DFT results

| compound | symmetry | system | method | calculated E_gap [eV] |
|---|---|---|---|---|
| CdIn | #221 | - | LAK | 0.00 |
| FeLiO8S2 | #12 | at p = 4 GPa | PBEsol0 | 3.70 |